Calculated properties

RbTeO3 in I4mm (gap: G0W0) was studied in the Bethe-Salpeter equation (on r2SCAN's bands, from G0W0's gap), where its computed lowest dipole-allowed excitonic transition energy (using the G_0W_0 gap) equals 2.60 eV. InK11O16P4 in P1 (gap: G0W0) was studied in the Bethe-Salpeter equation (on r2SCAN's bands, from G0W0's gap), where its computed lowest dipole-allowed excitonic transition energy (using the G_0W_0 gap) equals 5.24 eV.